Formula	Space group	System	Functional	Remark	Principal ¹⁷⁷Hf hyperfine value (smallest in size) [MHz]	Principal ¹⁷⁷Hf hyperfine value (middle in size) [MHz]	Principal ¹⁷⁷Hf hyperfine value (largest in size) [MHz]
polar orthorhombic HfO$_2$	Pca2$_1$, No. 29	Ti-on-Hf substitution, charge -1, spin 1/2, about C1 symmetry, nucleus: Hf with 7 O at 2.05 to 2.27 Å, 3.54 Å from the atom with the most spin	HSE06 hybrid DFT	hardly checked against measurements for such a metal; the electron may be partly the host's own; the isotropic part lacks core polarization	4.43	4.64	5.15